| Crystal | Space group | Theory | Elastic constant C11 [GPa] | Elastic constant C12 [GPa] | Elastic constant C44 [GPa] |
|---|---|---|---|---|---|
| cubic Al4Cu4La3 | I-43m | r2SCAN meta-GGA | 139 | 44.6 | 22.3 |